DFT results

Compound; Symmetry; Case; Theory; Remark; Result
Br atom loss from gas-phase HfCl₂Br⁻ to give HfCl₂⁻; -; -; ωB97M-V//ωB97X-D3(BJ); not checked against measurements; 0 K dissociation energy 4.37 eV
SiC; #186; polytype 4H; RPBE; -; "a 3.107 Å; lattice parameter c 10.173 Å"
Si2CN4; Aea2; interstitial Cl, with the pure elements as reservoirs; rev-vdW-DF2 with HSE06 band edges; "a lower state may be missing; not checked against measurements"; "defect formation enthalpy with the Fermi energy at midgap 0.29 eV; preferred defect charge q with the electron chemical potential at mid-gap -1 e"
gas-phase dissociative electron attachment e⁻ + 1-C4F8 → CF3CF2CFCF + F⁻; -; parent molecule: octafluoro-1-butene; r2SCAN-D4//ωB97X-D3(BJ); not checked against measurements; thermochemical onset at 0 K 2.02 eV
1T-NiTe₂; -; r2SCAN-optimized geometry; DFT-PBEsol; without dispersion, so weakly bound layers or chains may lie too far apart; ⟨v_F⟩ 6.67 ×10⁵ m/s
Ni₂Si; #62; H bound to the Ni vacancy, most stable of the nonequivalent Ni vacancy sites, H with 2 Ni and 1 Si neighbors; RPBE on rescaled r2SCAN geometries; "not checked against measurements; includes the vacancy's move to another kind of site"; "interstitial H–vacancy binding energy without zero-point correction (positive = attractive) 0.34 eV; E_b(H–vacancy) for interstitial H (positive = bound, incl. r²SCAN ZPE) 0.31 eV"
Ti(NH)I₄* dissociation to Ti(NH)I₃* + I* on the TiN(100) surface exposing both N and Ti; -; -; RPBE//rev-vdW-DF2; the barrier may be too low, as DFT didn't follow the whole path; activation barrier relative to the adsorbed reactant 0.17 eV
ethanol adsorbed on clean Ta(110); -; coverage 0.81 per nm², reacted: split into C2H5O (on Ta) and H (on Ta), 1 O-H bond opened; rev-vdW-DF2; "the same calculation in r2SCAN+rVV10 missed its lab check; other products may be lower"; adsorption energy of the reacted state relative to the gas-phase molecule (negative if exothermic) -3.36 eV
solid Ga(C8H14NO)(NMe2)2 (C8H14NO has SMILES CC([O-])=CC(C)=NC(C)C); -; molecular crystal, sp. gr. P21/c, Z(primitive) = 4; r2SCAN+rVV10//rev-vdW-DF2; the same calculation in rev-vdW-DF2 missed its lab check on differences between like compounds; "static sublimation energy without vibrational contributions 127.8 kJ/mol; enthalpy of sublimation at 298 K, estimated as the static sublimation energy minus 2RT 122.9 kJ/mol"
GaRu; #221; slip along [001] on the (110) plane; PBEsol on r2SCAN geometries; not checked against measurements; γ_us (normal relaxation only) 847 mJ/m²
monoclinic HfO₂; -; N on the O site, 3-coordinate O site, mean O–Hf bond length 2.08 Å, spin-only moments 0 μB (charge +1) and 1 μB (charge 0); DFT (r2SCAN); "one charge is never the lowest (negative U); a lower electronic state was found; one vibration describes it poorly; such values missed their lab check"; "Huang–Rhys factor on the q = +1 potential energy surface, starting from the q = 0 structure 23; effective phonon energy at charge +1, +1/0 configuration coordinate 61 meV; effective phonon energy at charge 0, +1/0 configuration coordinate 35 meV"
gaseous SiFCl2Br; -; name: bromodichlorofluorosilane; PBE0-D3(BJ)//ωB97X-D3(BJ); -; "vertical ionisation energy (VIE) 11.17 eV; adiabatic ionisation potential (AIP) 10.88 eV"
peroxide O-O bond arising from self-trapping of holes (net charge +2) in InGaZnO₄ glass cooled at 270 K ps⁻¹; -; within a few Å of a VBM O site, initial bond lengths: O–Ga 1.86 Å, O–Zn 1.93 Å, O–In 2.09 Å; hybrid DFT (HSE06); "a learned potential made the glass; not checked against measurements, and a related check on crystals missed; one site in one model"; "(2+/0) transition level below the conduction band 1.82 eV; (2+/0) transition level above the valence band 0.80 eV"
HfN; Fm-3m; H migration by the interstitial mechanism, at the highest saddle for diffusion in three dimensions, H next to 2 Hf and 2 N; DFT (r2SCAN); rough, from a coarse k-mesh; Ω_rel 5.3 Å^3
B–Au pair (neutral atoms, isolated); -; lowest electronic state found, relative to the separated-atom limit; scalar-relativistic r2SCAN; not checked against measurements; "interaction energy ΔE_int at 0.2 Å 6268.2 eV; interaction energy ΔE_int at 0.25 Å 3860.5 eV; interaction energy ΔE_int at 0.3 Å 2537.0 eV; interaction energy ΔE_int at 0.35 Å 1722.3 eV; interaction energy ΔE_int at 0.4 Å 1200.4 eV; interaction energy ΔE_int at 0.45 Å 860.1 eV"
N-vacancy defect near the interface between Si₃N₄ and Si(001); -; 2.1 Å deep in the a-Si₃N₄ layer measured from interface 1, bonded to 3 Si; hybrid DFT (HSE06); "one site in one model; this method missed its lab check"; "defect level (+1/0) above E_V of silicon 0.59 eV; E_c − E(+1/0), Si 0.54 eV; +1/0 trap level above the valence band edge of amorphous Si₃N₄ 2.05 eV; separation between the amorphous Si₃N₄ conduction-band edge and the +1/0 trap level, E_C − E_t 2.39 eV"
β-Ga2O3; C2/m; N on O's site next to a vacancy of O, charge +2, spin 1/2, on the O site with 4 Ga at a mean 2.01 Å and the O site with 3 Ga at a mean 1.87 Å, about C1 symmetry, nucleus: Ga with 4 O at 1.83 to 1.87 Å, 3.33 Å from the atom with the most spin; hybrid DFT (HSE06); the isotropic part lacks core polarization; "⁶⁹Ga A-tensor eigenvalue of least magnitude -6.48 MHz; ⁶⁹Ga A-tensor eigenvalue of intermediate magnitude -7.70 MHz; ⁶⁹Ga A-tensor eigenvalue of largest magnitude -7.82 MHz"
elementary step cyclo[C(CH₂CH₃)(SiH₂)CHCHCHCH]* → C5H4Et* + SiH₂* on the NiSi(111) surface terminated by both nickel and silicon; -; -; harmonic transition-state theory on rev-vdW-DF2; "this method missed its lab check on barriers; a lower path, on which other bonds change too, may exist"; "log10(k_1/s⁻¹), forward step, T = 200 °C 4.1; log10(k_1/s⁻¹), forward step, T = 300 °C 6.0; log10(k_1/s⁻¹), forward step, T = 400 °C 7.3; log10 of the backward rate constant in site⁻¹ s⁻¹ at 300 °C and unit coverages -1.1"
Si₃N₄/GaN(1-100); -; "Si atom (bonded to 1 H at 1.46 Å and 3 N at 1.74 to 1.79 Å; 5.0 Å into the amorphous Si3N4 from the interface) in a stack"; r2SCAN ΔSCF on HSE06 geometries; "atoms' shifts narrowly missed their lab check; one small model of the interface; the frozen core made Si's shifts 12% too large in test molecules"; Si 2p BE shift (reference: mean peak position inside the amorphous Si₃N₄ film) -0.26 eV
a-Al₂O₃ (7.2 OH/nm²); -; benzotriazole adsorbed, in-plane cell area 1.11 nm², pressure of the gas 10 Pa; transition-state theory on ωB97M-V//r2SCAN+rVV10; "not checked against measurements; includes a surface proton's move; one patch of a glass that a learned potential made; the slab has a lower form"; log10 of the fractional coverage of physisorbed or chemisorbed intact molecules in equilibrium with the gas at 250 °C, not counting reactions -0.6
monoclinic ZrO₂(010) sandwiched between TiN(001) electrodes with an excess of 5.5 O atoms/nm²; -; "O atom (bonded to 2 Ti at 1.99 to 2.14 Å and 2 Zr at 2.17 to 2.23 Å; 1.8 Å into the monoclinic ZrO2(010) from the electrode's outer plane) in a stack"; r2SCAN ΔSCF; "atoms' shifts narrowly missed their lab check; one small model of the interface; the shift's zero is unsure by a few tenths of an eV"; O 1s core-level shift with respect to the mean binding energy 3–5.5 Å from the metal in m-ZrO₂(010) -0.31 eV
gaseous TaF5(OH2); -; name: aquapentafluorotantalum; ωB97X-D3(BJ); -; "shortest central atom–ligand distance d(Ta–F) 1.849 Å; max. central atom-ligand distance d(Ta-F) 1.886 Å; d(Ta–O) 2.270 Å; smallest F–Ta–F valence angle 88 deg; maximum F-Ta-F angle 169 deg; smallest F–Ta–O valence angle 77 deg"
N_O in the TaN(001)/a-HfO₂/TaN(001) stack with 4.8 excess O per nm²; -; distance to the outermost electrode plane 2.1 Å, interface 1, neighbours: 2 Hf, 1 Ta, sheet density 8.0×10¹³ cm⁻²; DFT-PBEsol; one site in one model; "change in the electrode's Bader electron count caused by the defect -0.29; net atomic charge of N from Bader analysis -1.49 e"
bare Ru(0001) surface; -; "reaction HfCp2Cl2 → Hf(C5H5)2Cl* + Cl* (HfCp2Cl2 = dichlorobis(cyclopentadienyl)hafnium) at a full inhibitor layer of acetic acid (bound by AcOH → C2H3O2* + ½ H2; 7.6 per nm²), less one molecule per cell,, cell footprint 1.57 nm²"; rev-vdW-DF2//r2SCAN+rVV10; "not checked against measurements; an unconfirmed saddle"; "apparent activation energy relative to the separated reactants 1.51 eV; energy barrier with respect to the adsorbed state 1.92 eV; change in transition-state energy due to the inhibitor (inhibited − uninhibited, most favorable site on each) 3.23 eV"